With DFT-HSE06, we obtain for Ni substituting for B (next to 1 As and 3 P) in B7P2As3Sb2 [R3m] (1 in 28) (remark: doubtful: the moment doesn't fit the electron count, so bands are partly filled on this k-mesh) a total magnetization of the cell of 2 μ_B and a largest single-site spin moment (m_max) of 0.890 μ_B.
With optB88-vdW, we obtain for the point defect Ta(Mo) (site 1 of 2) in MoN3Sr [P1] (1 out of 6) a total magnetization of the cell of 1 μ_B and a largest single-site spin moment (m_max) of 0.241 μ_B.
Calculations on FeMg2Se4Te4Zn5 [P3m1] (large pair separation) with r2SCAN+rVV10 yield a total magnetization of the cell of 8 μ_B and a largest single-site spin moment (m_max) of 3.454 μ_B.
With MS-PBEl, we obtain for the neutral point defect V(In) (site 1 of 2) in Cu2In2S6Si [Cc] (44-atom host supercell) (remark: doubtful: the moment doesn't fit the electron count, so bands are partly filled on this k-mesh) a total magnetization of the cell of 0.754 μ_B and a largest single-site spin moment (m_max) of 0.230 μ_B.
Calculations on the neutral point defect F(i) in F5Li2MoO [Cm] (27-atom host supercell) with DFT-r2SCAN yield a total magnetization of the cell of 2 μ_B and a largest single-site spin moment (m_max) of 0.532 μ_B.
Calculations on Te substituting for I in SbSI [C2/m] (1 in 12) with r2SCAN+D3(BJ) yield a total magnetization of the cell of 1 μ_B and a largest single-site spin moment (m_max) of 0.497 μ_B.
Calculations on P substituting for S (next to 3 Sn) in HfSnS2Se2 [C2/m] (1 in 8) with PBEsol+SOC (remark: doubtful: the moment doesn't fit the electron count, so bands are partly filled on this k-mesh) yield a total magnetization of the cell of 0.785 μ_B, a largest single-site spin moment (m_max) of 0.136 μ_B and a maximum absolute local orbital moment of 0.007 μ_B.
Calculations on the neutral point defect V(Sn) in Cr3Se8Sn2 [C2/m] (26-atom host supercell) with HSEsol yield a total magnetization of the cell of 15.55 μ_B and a largest single-site spin moment (m_max) of 3.286 μ_B.
Calculations on the neutral point defect V(Zr) (site 2 of 2) in O2Zr [C2/m] (36-atom host supercell) with r2SCAN+D3(BJ) yield a total magnetization of the cell of 4 μ_B and a largest single-site spin moment (m_max) of 0.805 μ_B.
With DFT (LDA), we obtain for the neutral point defect V(In) (site 2 of 2) in As6Ga5In2P [R3m] (42-atom host supercell) (remark: doubtful: the moment doesn't fit the electron count, so bands are partly filled on this k-mesh) a total magnetization of the cell of 0.627 μ_B and a largest single-site spin moment (m_max) of 0.274 μ_B.
With DFT (LDA), we obtain for the point defect Ga(Ti) (site 1 of 3) in Li4O12Ti5 [C2/c] (1 out of 10) a total magnetization of the cell of 1.001 μ_B and a largest single-site spin moment (m_max) of 0.536 μ_B.
With DFT-r2SCAN, we obtain for the point defect Si(Al) (site 1 of 2) in Al2As3In4P3 [P3m1] (1 out of 8) (remark: doubtful: the moment doesn't fit the electron count, so bands are partly filled on this k-mesh) a total magnetization of the cell of 0.556 μ_B and a largest single-site spin moment (m_max) of 0.120 μ_B.